Co₆PtNi₅ (Immm) by PBEsol => mean atomic volume 10.8 Å³ per atom
Ag₂InAlS₂TeSe (P1) by PBEsol => mean atomic volume 25.1 Å³ per atom
Sc₄HfTaCo₆ (I4/mmm) by r²SCAN => mean atomic volume 15.4 Å³ per atom
CdMg2ZnS4 (P3m1), P3m1 order with 30% unlike pairs by r²SCAN => mean atomic volume 22.5 Å³ per atom